Computed values

According to r2SCAN, the strontium aluminum carbide SrAl₂C₂ (P3̄m1) (at 600 K) has a median free path (heat carriers) of 25 nm, a median speed (heat carriers) of 4.1 km/s and a median lifetime (heat carriers) of 6.7 ps. At the r2SCAN level, the barium cadmium uranium oxide Ba₂CdUO₆ (Fm3̄m) shows an energy of formation of -3.0 eV per atom. At the r2SCAN level, Ca2CrN3 (P-1) shows a strongest infrared line of 802 cm-1, a strongest infrared line's intensity of 1940 km/mol, a total infrared intensity of 5824 km/mol and a highest polar longitudinal frequency of 941 cm-1. At the HSE06 with spin–orbit coupling level, valence-band holes in ScNbCo₂Bi₂ intermetallic (Pmn2₁) shows a highest power factor over relaxation time (with a coefficient of at least 100 microvolt per K, 600 K) of 17 ×10¹⁰ W/(m K² s).